First-principles data

According to DFT (r2SCAN), LaAg4Zn2 (I4/mmm) has a calculated electronic band gap of 0.00 eV. According to PBEsol+D3(BJ), tetragonal ordered Ge0.5Si0.5C (P-4m2) has a calculated electronic band gap of 1.36 eV.